Calculated properties

- InGa2AlP4 (space group R3m): r²SCAN density 3.881 g/cm³, mean distance to the nearest neighbour 2.382 Å, lattice constant a 3.937 Å, lattice constant c 38.73 Å, mean distance from the P site to its 4 nearest neighbours 2.416 Å
- AgAl2IO3 (space group Cm): r²SCAN+D3(BJ) (remark: doubtful: it includes the strain energy of another functional's geometry) energy of formation -2.11 eV per atom
- CN3Ta2W2 (space group P3m1): r²SCAN lattice constant a 2.924 Å, lattice constant c 11.42 Å, density 15.38 g/cm³, mean distance to the nearest neighbour 2.188 Å
- BC8 silicon, -1% biaxial strain in the (111) plane: HSE06 energy relative to the unstrained cell 2.599 meV/atom, mean in-plane stress, positive in tension -2.274 GPa
- CoV (space group Cmmm): vdW-DF3-opt2 density of states within about 0.4 eV of the Fermi level 1.193 states/eV per atom
- Cu7Al (space group Fm-3m), on the lattice of Rh7Al: PBEsol+SOC density of states within about 0.2 eV of the Fermi level 0.279 states/eV per atom
- WC-type molybdenum phosphide, +2% biaxial strain in the (11-20) plane, other dimensions held: PBEsol resistivity at 300 K 11.9 μΩ cm
- GaRbTe2 (space group I4/mcm): PBEsol elastic Debye temperature 152.2 K